DFT results

crystal & symmetry & method & result & measured \\
\hline
orthorhombic Ni2Ba3O5 & Cmme, #67 & r2SCAN+U & atomic volume 17.1 Å³ per atom & - \\
hexagonal nickel carbonate (NiCO3) & P6322, #182 & HSE06 & E_f -1.44 eV/atom & NiCO3 (R-3c): formation enthalpy = -664 kJ/mol, or -1.376 eV/atom (298 K) \\
orthorhombic HfGa2O5 & Cmcm, #63 & r²SCAN & atomic volume 12.0 Å³ per atom & - \\
triclinic FeBi2O5 & P1, #1 & r2SCAN+U+rVV10 & site magnetic moment (max.) 3.88 μ_B; Js 0.00 T; E(lowest non-FM order) − E(FM) -174 meV per magnetic atom & - \\
rhombohedral MnNa5OF5 & R3m, #160 & r2SCAN+U & computed minimum vertical gap between the valence and conduction bands 2.51 eV & - \\
tetragonal Mo3B2 & P4/mbm, #127 & r²SCAN & density 9.05 g/cm3; decomposition energy (negative if stable) 21 meV per atom; cohesive energy (E_coh) 6.25 eV/atom; electronic density of states at the Fermi level N(EF) 0.47 per eV per atom & density = 9.07 g/cm³ (tetragonal, theoretical density from lattice) \\
AlSi3N5 & P21/c & r²SCAN & magnetic moment 0.00 μB/atom & - \\
Ti11Co2NiC11 & P4/mmm & r²SCAN & computed electronic band gap 0.00 eV & - \\
LiCu3MnTeO6 & C2 & r2SCAN+U & magnetic moment 0.00 μB/atom & - \\
monoclinic Ru2NiCuO6 & C2/m, #12 & r2SCAN+U & atomic volume 11.5 Å³ per atom & - \\
BaPbLa2Ni2Ru2O12 & R3 & r²SCAN & magnetic moment 0.00 μB/atom & - \\
triclinic (C2H5ON)(As4O6) & P-1, #2 & r2SCAN+D4 & atomic volume 13.9 Å³ per atom & - \\